Computed values

Q: What does r2SCAN give for InY8Se4 [I4/m, no. 87]?
A: The shear modulus μ is 33 GPa and the elastic modulus (E) is 85 GPa.

Q: What does r2SCAN give for A15 IrV3 [Pm-3n, no. 223]?
A: The shear modulus μ is 135 GPa and the elastic modulus (E) is 344 GPa.

Task: estimate the r2SCAN result for Ca3Ag2Ge [P-3m1].
Answer: shear modulus μ 27 GPa and elastic modulus (E) 67 GPa

Task: estimate the r2SCAN+rVV10 result for Bi2Ir [P21/c, no. 14].
Answer: shear modulus μ 58 GPa and elastic modulus (E) 147 GPa

Q: What does r2SCAN give for BaWN3 [C2/m]?
A: The shear modulus μ is 42 GPa and the elastic modulus (E) is 113 GPa.

Task: estimate the r2SCAN result for Sc3SiTe2 [R-3m].
Answer: shear modulus μ 44 GPa and elastic modulus (E) 109 GPa

Q: What does r2SCAN give for Ga2Pd3Sr [P6/mmm, no. 191]?
A: The shear modulus μ is 53 GPa and the elastic modulus (E) is 137 GPa.

Q: What does r2SCAN give for SnMgAg2Se4 [P-42m, no. 111]?
A: The shear modulus μ is 13 GPa and the elastic modulus (E) is 36 GPa.